When interstitial Ti in wurtzite GaN (P63mc) (charge +1, spin 3/2, about C3v symmetry, nucleus: Ga with 4 N at 1.94 to 1.95 Å, 5.63 Å from the atom with the most spin, mean of 3 alike) is calculated with DD-PBE0 on HSE06 geometries (remark: the ground state is unsure), the nuclear quadrupole coupling constant (NQCC) of gallium-69 is 2.35 MHz and the Voronoi spin population of the atom is 0.001 electrons. When Cr on Ga's site in beta-Ga2O3 (C2/m) (charge 0, spin 3/2, on the Ga site with 6 O at a mean 2.00 Å, about Cs symmetry, nucleus: Ga with 6 O at 1.94 to 2.08 Å, 3.08 Å from the atom with the most spin, mean of 2 alike) is calculated with DD-PBE0 on HSE06 geometries, the nuclear quadrupole coupling constant (NQCC) of gallium-69 is 10.8 MHz and the Voronoi spin population of the atom is 0.003 electrons. When an indium–oxygen divacancy in monoclinic ZnGaInO$_{4}$ (P2/m) (Ga and Zn ordered in rows, charge 0, spin 1/2, on the In site with 6 O at a mean 2.19 Å and the O site with 3 In and 1 Zn at a mean 2.12 Å, about Cs symmetry, nucleus: Ga with 5 O at 1.86 to 2.22 Å, 4.61 Å from the atom with the most spin, mean of 2 alike) is calculated with PBEsol on HSE06 geometries, the nuclear quadrupole coupling constant (NQCC) of gallium-69 is -10.6 MHz and the Voronoi spin population of the atom is 0.000 electrons.